Q: What does LDA give for Li_Ni (site 3 of 3) in Fe4Pt2Pd5Ni5 (No. 8) (Li doping level: 20%)?
A: The mean density of states in a window of roughly ±0.4 eV centred on E_F is 0.945 states/eV per atom, the spin polarization near E_F is -57.90 %, the net μ_spin per cell is 17.03 Bohr magnetons and the largest on-site spin moment is 3.005 Bohr magnetons.

Task: estimate the r2SCAN result for Cd_Mg in MgAu5Ag2 (No. 12) (substituted fraction x = 1/4).
Answer: mean density of states in a window of roughly ±0.4 eV centred on E_F 0.272 states/eV per atom

Q: What does PBEsol give for In_Ge in a sheet of SnGeTe3 (substituted fraction x = 1/6) (remark: doubtful: the average over energy may be far from the value at the Fermi level itself, and can even change the other way)?
A: The mean density of states in a window of roughly ±0.4 eV centred on E_F is 0.391 states/eV per atom.

Task: estimate the PBEsol result for Ge_Al in CaAu8Al4 (No. 12) (substituted fraction x = 1/8).
Answer: mean density of states in a window of roughly ±0.4 eV centred on E_F 0.311 states/eV per atom

Q: What does vdW-DF2 give for neutral V_N in MnFe2ZnN (No. 123) (30-atom supercell)?
A: The mean density of states in a window of roughly ±0.4 eV centred on E_F is 1.027 states/eV per atom, the spin polarization near E_F is -20.47 %, the net μ_spin per cell is 32.73 Bohr magnetons and the largest on-site spin moment is 2.682 Bohr magnetons.

Q: What does LDA give for ScZnGa5 (P4/mmm)?
A: The mean density of states in a window of roughly ±0.4 eV centred on E_F is 0.359 states/eV per atom.

Q: What does AM05 give for VIr3 (No. 221)?
A: The mean density of states in a window of roughly ±0.4 eV centred on E_F is 0.683 states/eV per atom.

Q: What does OFR2 give for NaLiRu2O4 (Fdd2)?
A: The mean density of states in a window of roughly ±0.4 eV centred on E_F is 0.507 states/eV per atom.

Q: What does SOGGA give for Ni2Pt2TiSi3 (No. 3)?
A: The mean density of states in a window of roughly ±0.4 eV centred on E_F is 0.559 states/eV per atom.

Q: What does PBEsol give for neutral V_Bi in Mg4PdBi (No. 15) (24-atom supercell)?
A: The mean density of states in a window of roughly ±0.4 eV centred on E_F is 0.376 states/eV per atom.

Task: estimate the r2SCAN result for BaSi2 (barium disilicide) (No. 166).
Answer: mean density of states in a window of roughly ±0.4 eV centred on E_F 0.304 states/eV per atom

Task: estimate the HSE06 result for Co substituting for Rh in Cr2Rh (Fd-3m) (1 in 8) (remark: doubtful: the cells may differ in a second way, such as a distortion that only some of them made, so their differences needn't come from the stated change).
Answer: mean density of states in a window of roughly ±0.4 eV centred on E_F 0.397 states/eV per atom

Task: estimate the HSE06 result for N_C (site 1 of 4) in ordered Sn0.25Si1.25Ge0.5C (No. 25) (substituted fraction x = 1/16).
Answer: mean density of states in a window of roughly ±0.4 eV centred on E_F 0.085 states/eV per atom

Task: estimate the rev-vdW-DF2 result for Ta_Zr in C15 ZrMo2 (No. 227) (substituted fraction x = 1/8).
Answer: mean density of states in a window of roughly ±0.4 eV centred on E_F 0.645 states/eV per atom

Task: estimate the r2SCAN result for neutral V_Ir in SrMgIrGe2 (No. 119) (25-atom supercell).
Answer: mean density of states in a window of roughly ±0.4 eV centred on E_F 0.487 states/eV per atom

Q: What does HISS give for neutral Cu_Pd in Sc4PdCu2Ga (No. 166) (32-atom supercell)?
A: The mean density of states in a window of roughly ±0.4 eV centred on E_F is 0.499 states/eV per atom.

Q: What does PBEsol give for neutral V_Sn (next to 2 Ag, 1 Au and 3 Pd) in Pd2AuAgSn4 (No. 10) (32-atom supercell)?
A: The mean density of states in a window of roughly ±0.4 eV centred on E_F is 0.418 states/eV per atom.

Task: estimate the OFR2 result for neutral Nb_W in NbWMo6 (No. 123) (32-atom supercell).
Answer: mean density of states in a window of roughly ±0.4 eV centred on E_F 0.499 states/eV per atom

Q: What does LDA give for S_O in Ba3MgO (No. 221) (substituted fraction x = 1/8)?
A: The mean density of states in a window of roughly ±0.4 eV centred on E_F is 0.995 states/eV per atom.

Task: estimate the HSE06 result for Pb_Nb in NbB2 (niobium diboride) (No. 164) (substituted fraction x = 1/18).
Answer: mean density of states in a window of roughly ±0.4 eV centred on E_F 0.283 states/eV per atom

Task: estimate the PBEsol result for HfZrTiNi4As2P2 (No. 6) (remark: doubtful: the average over energy may be far from the value at the Fermi level itself, and can even change the other way).
Answer: mean density of states in a window of roughly ±0.4 eV centred on E_F 0.386 states/eV per atom

Task: estimate the r2SCAN result for In substituting for Pb in Zr5Pb3Sb (P63/mcm) (1 in 12).
Answer: mean density of states in a window of roughly ±0.4 eV centred on E_F 0.496 states/eV per atom

Q: What does AM05 give for Cl_O (site 2 of 4) in IrBi3O7 (No. 63) (substituted fraction x = 1/28)?
A: The mean density of states in a window of roughly ±0.4 eV centred on E_F is 0.346 states/eV per atom.

Q: What does r2SCAN give for MgYSn2 (I-42m)?
A: The mean density of states in a window of roughly ±0.4 eV centred on E_F is 0.248 states/eV per atom.